PET-OMAD-S (machine-learned potential) predicts that a neutral Ta vacancy in rock-salt TaC (Fm-3m) (32-atom cell, Ta-rich) has a defect formation enthalpy ΔHf of 4.08 eV. MACE-MPA-0+D3(BJ) (machine-learned potential) predicts that a neutral Cu interstitial defect in HfSSe (P3m1, no. 156) (36-atom supercell, referenced to the pure elements) has a defect formation enthalpy ΔHf of 0.20 eV. SevenNet-l3i5 (machine-learned potential) predicts that a neutral In-on-Te antisite (next to 2 Bi, 2 In and 2 Sb) in a sheet of Bi2InSbTe3Se3 (20-atom cell, from the pure elements) has a defect formation enthalpy ΔHf of 0.97 eV. DFT-PBEsol gives a neutral O monovacancy (site 1 of 2) in YLaP₂O₈ (I4̄m2, no. 119) (36-atom supercell, referenced to the pure elements) a defect formation enthalpy ΔHf of 4.97 eV. DFT-r2SCAN gives neutral antisite Ga on the Ti sublattice in Ga₃Ti (Pm3̄m, no. 221) (32-atom supercell, Ga-rich conditions) (remark: doubtful) a defect formation enthalpy ΔHf of 1.07 eV. PET-OMat-S (machine-learned potential) gives a neutral Cd monovacancy in CdPtY (I4mm, no. 107) (27-atom supercell, referenced to the pure elements) a defect formation enthalpy ΔHf of 0.09 eV. DFT (LDA) predicts that a neutral S monovacancy in a sheet of WSSe (36-atom supercell, referenced to the pure elements) (remark: doubtful: it includes the strain energy of another functional's geometry) has a defect formation enthalpy ΔHf of 3.77 eV. DFT-r2SCAN gives neutral antisite B on the Re sublattice in hexagonal ReB₂ (54-atom supercell, Re-rich conditions) a defect formation enthalpy ΔHf of 6.69 eV. DFT-PBEsol gives a neutral H interstitial defect in Al₂PbS₄ (Cccm, no. 66) (28-atom supercell, referenced to the pure elements) a defect formation enthalpy ΔHf of 1.76 eV. PET-OMat-S (machine-learned potential) gives a neutral Hf monovacancy (site 1 of 2) in NbTi₂Hf₂N₅ (Imm2, no. 44) (50-atom supercell, referenced to the pure elements) a defect formation enthalpy ΔHf of 2.37 eV. DFT-PBEsol predicts that a neutral Re monovacancy (site 3 of 4) in Fe₂Re₂HfMg (Pm, no. 6) (36-atom supercell, referenced to the pure elements) has a defect formation enthalpy ΔHf of 1.84 eV. PET-OMat-S (machine-learned potential) gives a neutral Ta monovacancy (10-fold site) in TiTa₃Si₈ (C222, no. 21) (24-atom supercell, referenced to the pure elements) a defect formation enthalpy ΔHf of 3.53 eV.